Computed values

Crystal; Space group; Case; Theory; Result
SrCaHg2Sn2; P3m1; -; DFT-LDA; DOS within ~0.2 eV of EF 0.152 states/eV per atom
Ba1 Cu2 Ge2 Sc1; P-3m1, trigonal; with the lattice vectors of BaYCu2Ge2; MS2; DOS within ~0.2 eV of EF 0.433 states/eV per atom
Cu1 Ga1 La1 Sc1; F-43m, cubic; -; HSE; "DOS within ~0.2 eV of EF 0.586 states/eV per atom; mean magnitude of the group velocity on the Fermi surface 3.402 10⁵ m/s; arithmetic mean of the Voigt and Reuss shear moduli 29.29 GPa; aggregate Young's modulus Y (VRH) 76.65 GPa; C11 104.0 GPa; C12 48.00 GPa"
C1 Sn1 Ti3; Pm-3m, cubic; -; HSE; "DOS within ~0.2 eV of EF 0.601 states/eV per atom; C11 117.7 GPa; C12 191.9 GPa; C44 4.36 GPa"
Au2 P2 Se3 Te1; P1, triclinic; -; HSE06+D3(BJ); "DOS within ~0.2 eV of EF 0.078 states/eV per atom; arithmetic mean of the Voigt and Reuss shear moduli 21.38 GPa; aggregate Young's modulus Y (VRH) 55.04 GPa; VRH Poisson's ratio 0.287"
Cu5 S1 Sc1; P4/mmm, tetragonal; -; HSE; DOS within ~0.2 eV of EF 0.356 states/eV per atom
Hf2 Se1 Si2 Te1; P4mm, tetragonal; -; DFT-LDA; DOS within ~0.2 eV of EF 0.093 states/eV per atom
β-WB; Cmcm; +1% uniaxial strain along [001]; TM; "DOS within ~0.2 eV of EF 0.389 states/eV per atom; mean magnitude of the group velocity on the Fermi surface 6.691 10⁵ m/s; strain energy 1.284 meV/atom; tension-positive uniaxial stress 4.141 GPa"